DFT results

Ca<sub>2</sub>MnMoO<sub>6</sub> (R3); r2SCAN; volume 12.0 Å³/atom
Pb<sub>2</sub>LuTaO<sub>6</sub> (lead lutetium tantalate) (R3); PBE; formation energy -2.35 eV/atom
Zr2N2S (P-3m1); PBE; shear modulus 78 GPa; Young's modulus 201 GPa
Na2Au3In (R-3m); r2SCAN; formation energy -0.38 eV/atom
ThNi3Pd2 (Cmmm); r2SCAN; largest atomic moment 0.50 μB; magnetisation 0.13 T; size of the spin polarisation at Fermi level 42 %; lead of parallel spins over the best other order 12 meV per magnetic atom
Ca<sub>3</sub>H<sub>2</sub>Si (Cmcm); HSE06; theoretical band gap 0.80 eV
MgNiO3 (R-3), no spin; r2SCAN; bulk modulus 187 GPa
O<sub>6</sub>Rb<sub>2</sub>TcU (Fm-3m); r2SCAN; magnetic moment 0.00 μB/atom
Be3P2 (I41/acd); r2SCAN; theoretical band gap 1.21 eV
YAgMnBr6 (Pnn2); r2SCAN+U+rVV10; formation energy -1.43 eV/atom
K<sub>2</sub>CS<sub>3</sub>·2H<sub>2</sub>O (P1); r2SCAN; density 1.78 g/cm³; cohesive energy 3.63 eV/atom
At<sub>3</sub>Cr (R-3); r2SCAN+rVV10 fit to orders; magnon bandwidth by the fit to orders 45 meV; Curie-Weiss temperature by the fit to orders 170 K; spin-wave stiffness by the fit to orders 148 meV Å²
BeNNa (P6<sub>3</sub>/mmc); DD-RSH-CAM; theoretical band gap 3.28 eV
MgTiIrAl (F-43m); r2SCAN; volume 15.0 Å³/atom
LiMnTe<sub>2</sub> (P3<sub>1</sub>21); r2SCAN; density 5.53 g/cm³; energy above competing phases 72 meV/atom; cohesive energy 3.01 eV/atom; states at Fermi level 0.33 per eV per atom
AuBaF (P4/nmm); HSE06; magnetic moment 0.00 μB/atom
Cu<sub>2</sub>Sn<sub>2</sub>Th (P4/nmm); r2SCAN; shear modulus 31 GPa; Young's modulus 84 GPa
HfSiY (I4/mmm); r2SCAN; density 7.31 g/cm³; energy above competing phases 90 meV/atom; cohesive energy 5.70 eV/atom; states at Fermi level 0.81 per eV per atom
Li<sub>2</sub>O<sub>5</sub>PV (C2/c); r2SCAN+U; magnetic moment 0.00 μB/atom
AgCl<sub>3</sub>K (P2<sub>1</sub>/c); HSEsol; formation energy -1.11 eV/atom
BaCdH<sub>4</sub> (I-42m); r2SCAN; formation energy -0.29 eV/atom
NaAlO<sub>2</sub> (sodium aluminum dioxide) (I-42d); r2SCAN; volume 12.1 Å³/atom
Fe<sub>4</sub>H<sub>3</sub>Pd<sub>3</sub> (R3); r2SCAN; magnetic moment 1.24 μB/atom
CoK<sub>2</sub>O<sub>3</sub> (Cmcm); r2SCAN+rVV10; magnetic moment 0.00 μB/atom
LaMnAsSe (Pmmn); HSE06; theoretical least direct gap 0.74 eV
BeF<sub>4</sub>Mg (Cmcm); r2SCAN; magnetic moment 0.00 μB/atom
RbOH (Cmcm); r2SCAN; volume 16.6 Å³/atom
CaO<sub>2</sub> (calcium dioxide) (Pnma); DD-RSH-CAM; theoretical band gap 7.07 eV
CrLi<sub>4</sub>O<sub>8</sub>V<sub>3</sub> (C2/m); r2SCAN+U; theoretical least direct gap 1.25 eV
Br<sub>6</sub>Hg<sub>2</sub>RbTl (P2<sub>1</sub>/m); r2SCAN+rVV10; magnetic moment 0.00 μB/atom
As<sub>3</sub>Pt<sub>2</sub>Rh<sub>10</sub> (Cmmm); r2SCAN; density 12.17 g/cm³; energy above competing phases 74 meV/atom; cohesive energy 5.21 eV/atom; states at Fermi level 0.97 per eV per atom
V2Mn2Fe5Al4 (Cmcm); r2SCAN; magnetic moment 0.52 μB/atom